Simulation summary

trigonal NaLiBa2V2O8 (P-3m1) by r2SCAN -> formation energy -2.78 eV/atom
orthorhombic Re-Ru-Os compound Re2RuOs2 (Ama2), (100)-oriented surface by PET-MAD -> machine learning force field (MLFF) energy of nondissociative N2 adsorption at MLFF-relaxed geometries -0.49 eV
lone Sn in polar HfO2 at Δμ(O) = −2 eV by r2SCAN (Freysoldt) -> first-electron thermal trap depth below the CBM 0.781 eV, optical ionisation energy of the first captured electron 2.03 eV, correlation energy (U) -0.317 eV, binding energy (BE) 0.000 eV
Si: the Si(001) surface with 3 Cl, 1 P and 1 Si added, structure c62853 by PBEsol -> energy change from the start 0.54 eV
Li6TlSbO6 (R-3m) by r2SCAN -> net magnetic moment μ 0.00 μ_B/atom
ZnS3 (P-421m) by DD-RSH-CAM with spin-orbit coupling -> computed DD-RSH-CAM minimum direct gap minus fundamental gap 0.00 eV
orthorhombic barium niobium oxide Ba3Nb8O13 (Cmmm), (001)-oriented surface by r2SCAN+rVV10 -> surface energy σ 1.54 J m⁻²
cubic Ca-In compound CaIn (Pm-3m), (110)-oriented surface by r2SCAN -> work function 3.17 eV
Ge, doped with 10^18.1 cm⁻³ B, grown at 575 °C by r2SCAN -> log₁₀ of the valence-band hole concentration in cm⁻³ 18.33, acceptor energy level 0.00697 eV, log10 of the solid solubility limit in atoms/cm³ 17.35, supersaturation expressed as a chemical potential difference 0.128 eV
monoclinic rubidium cadmium hafnium oxide Rb2CdHfO4 (P2/m) by r2SCAN -> computed Eg^dir 3.32 eV
Si(111) with mixed H/I/OCH3 termination (1/3 ML each) under −1.5% strain by LDA -> E_grafting -0.468 eV per site, depth of the valence band maximum below the vacuum level 4.54 eV, electron affinity χ 4.20 eV
tetragonal gallium telluride Ga5Te8 (P-42m), (001)-oriented surface by r2SCAN -> work function 5.17 eV
orthorhombic rubidium tin oxide Rb2Sn2O3 (Cmcm) by HSE06 -> computed Eg^dir 2.26 eV
tetragonal silver copper iodide AgCuI2 (I-42d), H_i by r2SCAN+rVV10, against HSE06's band edges -> depth of the donor charge transition level from the CBM 2.12 eV, interstitial hydrogen acceptor energy EA − EV 1.12 eV, deepest defect energy level (above the VBM or below the CBM, whichever is closer) 1.12 eV
rhombohedral NbAsSe2 (R-3m) by r2SCAN (remark: the magnetic order is undecided) -> net magnetic moment μ 0.22 μ_B/atom
ZrO2: monoclinic ZrO2 with 1 N and 3 H added, and 2 O removed, in charge state +2, structure cf0095 by r2SCAN -> energy change from the start -0.63 eV